DFT results

Compound	Symmetry	System	measured	Functional	Remark	Result
monoclinic GeSi₅C₅Sn	Cm	sheared by +2.4% between the [100] and [010] axes	-	PBEsol	-	average DOS within approximately ±0.4 eV of the Fermi level 0.094 states/eV per atom; elastic strain energy 1.953 meV atom⁻¹; τ 2.132 GPa
monoclinic HfNb₂TiO₈	Pm	uniaxially strained by -1.2% along [100]	-	LDA	-	average DOS within approximately ±0.4 eV of the Fermi level 0.447 states/eV per atom
trigonal TaTi₃Se₈	P3̄m1	-	-	r2SCAN	-	average DOS within approximately ±0.4 eV of the Fermi level 0.321 states/eV per atom
hexagonal Na₂V₃S₆Te	P6̄2m	-	-	PBEsol	doubtful: the average over energy may be far from the value at the Fermi level itself, and can even change the other way	average DOS within approximately ±0.4 eV of the Fermi level 0.401 states/eV per atom
magnetite (Fe3O4)	Fd-3m	+1.2% biaxial strain in the (001) plane	unstrained Fe3O4 (Fd-3m): ordered moment 3.82 μB (single crystal, for Fe, 298 K, A (tetrahedral) site, 1.2% Ti, room temperature uncertain)	PBEsol	not the ground state	average DOS within approximately ±0.4 eV of the Fermi level 1.044 states/eV per atom; near-EF spin polarization -27.89 %; maximum site-projected spin moment 3.674 μ_B
Ti8Al2C3N3	P-3m1	-	-	PW91	doubtful: the average over energy may be far from the value at the Fermi level itself, and can even change the other way	average DOS within approximately ±0.4 eV of the Fermi level 0.449 states/eV per atom
orthorhombic InAuO	Cmme	-	-	PBEsol	-	average DOS within approximately ±0.4 eV of the Fermi level 0.136 states/eV per atom; highest Gamma-point phonon wavenumber of the calculated cell 526.0 1/cm
trigonal TiMoN₂	P3m1	-	-	PBE	-	average DOS within approximately ±0.4 eV of the Fermi level 0.480 states/eV per atom; near-EF spin polarization 4.51 %; maximum site-projected spin moment 0.367 μ_B; total energy with respect to the P63/mmc-ordered phase -5.018 meV atom⁻¹
monoclinic ordered NiGe₀.₁₂₅Si₀.₈₇₅	Pm	biaxially strained by +3% in the (100) plane, cell otherwise fixed	-	PBEsol	-	average DOS within approximately ±0.4 eV of the Fermi level 0.314 states/eV per atom; elastic strain energy 23.95 meV atom⁻¹; mean biaxial stress (tension positive) 9.678 GPa
orthorhombic Y₃Pt₂Ga₉	Immm	(100)-plane biaxial strain: +0.5%	-	PBE	-	average DOS within approximately ±0.4 eV of the Fermi level 0.336 states/eV per atom; elastic strain energy 0.391 meV atom⁻¹; mean biaxial stress (tension positive) 0.829 GPa
orthorhombic WTiO₄	Pmmm	biaxially strained by +3% in the (100) plane, cell otherwise fixed	-	PBEsol	-	average DOS within approximately ±0.4 eV of the Fermi level 0.450 states/eV per atom; elastic strain energy 31.39 meV atom⁻¹; mean biaxial stress (tension positive) 14.74 GPa
CuFeSeTe	Pmm2	-	-	LDA	doubtful	average DOS within approximately ±0.4 eV of the Fermi level 0.424 states/eV per atom